DFT results

rhombohedral ZrTaCo3Ni intermetallic [R3m] by EAM (force field) -> aggregate shear-wave velocity V_S 2.523 km/s, elastic-constant Debye temperature T_D 354.9 K
tetragonal potassium manganese iodide K2MnI5(100) [I4mm], thickness t = 12.5 Å by r2SCAN+rVV10 -> net spin moment 0.5 μB per atom
hexagonal cobalt silicide Co5Si3 [P6_3/mcm], point defect Al_{Co} (8-fold site), site fraction 1/20 by r²SCAN -> density of states within about 0.4 eV of the Fermi energy 0.487 states/eV per atom, spin polarization around the Fermi energy -27.87 %, net spin magnetic moment per cell 14.04 Bohr magnetons, largest local magnetic moment (spin contribution) 1.252 Bohr magnetons
tetragonal magnesium zinc sulfide MgZnS2(110) [I-42d], thickness t = 5.9 Å by BLYP (remark: doubtful: it includes the strain energy of another functional's geometry) -> surface energy γ 0.5 J/m²